{"compound": "MgZn2N2(10-11) slab", "space_group": "#164", "system": "slab thickness = 7.7 Å", "method": "hybrid DFT (HSE06)", "calculated smallest direct gap [eV]": 1.440}
{"compound": "Cd4HgSe5(100) slab", "space_group": "#119", "system": "slab thickness = 8.6 Å", "method": "hybrid DFT (HSE06)", "calculated smallest direct gap [eV]": 1.911}
{"compound": "In4NP3", "system": "slab cut parallel to the (11-20) plane, ~10 Å thick, outermost P replaced by Sb", "method": "HISS", "calculated smallest direct gap [eV]": 1.481}
{"compound": "TlTaF6(110) slab", "space_group": "#225", "system": "slab thickness = 10.0 Å", "method": "HISS", "calculated smallest direct gap [eV]": 6.278}
{"compound": "AgTl3Te2", "space_group": "#14", "method": "sX-LDA", "calculated smallest direct gap [eV]": 0.856}
{"compound": "Tl4ZrTe4", "space_group": "C2/m", "system": "(110) surface, 8.1 Å film", "method": "r²SCAN+rVV10", "calculated smallest direct gap [eV]": 1.267}
{"compound": "Lu2TiO5(001) slab", "space_group": "#63", "system": "slab thickness = 10.3 Å", "method": "hybrid DFT (HSE06)", "calculated smallest direct gap [eV]": 4.522}
{"compound": "Sr3Si2As4(001) slab", "space_group": "#15", "system": "slab thickness = 9.3 Å", "method": "hybrid DFT (HSE06)", "calculated smallest direct gap [eV]": 1.738}
{"compound": "ScPbIO6(11-20) slab", "space_group": "#149", "system": "slab thickness = 10.7 Å", "method": "DFT (LDA)", "calculated smallest direct gap [eV]": 2.030}
{"compound": "GeO2(010) slab", "space_group": "#9", "system": "slab thickness = 8.9 Å", "method": "hybrid DFT (HSE06)", "remark": "doubtful: the cells may differ in a second way, such as a distortion that only some of them made, so their differences needn't come from the stated change", "calculated smallest direct gap [eV]": 4.993, "experiment": "bulk GeO2 (rutile, P42/mnm): band gap 4.68 eV"}
{"compound": "HgZn4S2Te3", "space_group": "#8", "method": "HISS+SOC", "calculated smallest direct gap [eV]": 1.512}
{"compound": "IrAlF6", "space_group": "#148", "method": "DFT-PBEsol", "calculated smallest direct gap [eV]": 2.170}
{"compound": "Ag2ZrCl6(0001) slab", "space_group": "#148", "system": "slab thickness = 17.5 Å", "method": "HSE12s", "calculated smallest direct gap [eV]": 4.193}
{"compound": "InAlTe3(010) slab", "space_group": "#9", "system": "slab thickness = 19.3 Å", "method": "r²SCAN+D3(BJ)-ATM", "calculated smallest direct gap [eV]": 1.495}
{"compound": "Mg2Pb3S3Se2(11-20) slab", "space_group": "#166", "system": "slab thickness = 6.0 Å", "method": "hybrid DFT (HSE06)", "calculated smallest direct gap [eV]": 0.816}
{"compound": "BaCuAs(001) slab", "space_group": "#198", "system": "slab thickness = 9.9 Å", "method": "hybrid DFT (HSE06)", "calculated smallest direct gap [eV]": 1.712}